Calculated properties

Compound & Case & Functional & Remark & Result \\
\hline
free-standing (010) slab of monoclinic (P21/c) HfO$_{2}$ with 6 cation layers & 2×1 cell, bare & r2SCAN+rVV10 & not checked against measurements & effective coordination number in cation layer 1 (counted from the surface, mean of both faces) 5.3; effective coordination number in cation layer 2 (counted from the surface, mean of both faces) 6.5; effective coordination number in cation layer 3 (counted from the surface, mean of both faces) 6.6 \\
substrate-free ZrO$_{2}$ film 4 cation layers thick, cut parallel to the (001) plane of the tetragonal P42/nmc crystal & indexed on a 3.6 × 3.6 × 5.2 Å cell, in-plane lattice relaxed, with areas as cut, bare & r2SCAN+rVV10 & not checked against measurements; the film left that phase as it relaxed, and what it became depends on the search & effective coordination number in cation layer 1 (counted from the surface, mean of both faces) 5.1; effective coordination number in cation layer 2 (counted from the surface, mean of both faces) 6.1 \\